Compound, Space group, Case, Theory, Remark, ΔE_f [eV]
TiRhAl5, P4/mmm, "neutral Rh vacancy, 28-atom cell, from the pure elements", r2SCAN+rVV10, doubtful: it includes the strain energy of another functional's geometry, 3.3
CdHgZn2Se4, P1, "neutral Cd-on-Hg antisite, 32-atom cell, from the pure elements", rMS-RPBEl, doubtful: it includes the strain energy of another functional's geometry, -0.8
RhPd3Te6, R3, "neutral Te vacancy (site 1 of 2), 30-atom cell, from the pure elements", HSE06 hybrid DFT, doubtful: it includes the strain energy of another functional's geometry, 1.0
Ta5MoN6 (tantalum molybdenum nitride), #174, "neutral missing Ta atom (site 1 of 4), relative to the pure elements, supercell of 36 atoms", HSE06 hybrid DFT, doubtful: it includes the strain energy of another functional's geometry, 3.5